{"formula": "a-In–Ga–Zn–O with cation ratio In:Ga:Zn = 3:2:1", "case": "11 O atoms (those within 4 Å of the defect) at an O vacancy (charge +2; the missing O was bonded to 4 In; nearest metals In at 2.2 Å, In at 2.4 Å, In at 2.5 Å, In at 2.5 Å and In at 3.0 Å)", "xc": "DFT-r2SCAN", "remark": "not checked against measurements; a learned potential made the glass; without the cell's charged background, about 0.2 eV higher per unit of positive charge", "mean initial-state ΔE_B(O 1s) relative to the same atoms with no defect [eV]": 0.27}